Computed values

PBE+D3(BJ) run on Ga₄Te₂SeS (P3m1), -0.8% [112̄0] uniaxial strain finished: lattice parameter a = 3.896 Å, cell parameter along the c axis = 32.24 Å, calculated density = 5.078 g/cc, average nearest-neighbor distance = 2.496 Å, shortest S–X distance (X in the first shell) = 2.434 Å, distance from sulfur to the furthest atom in its first coordination sphere = 2.444 Å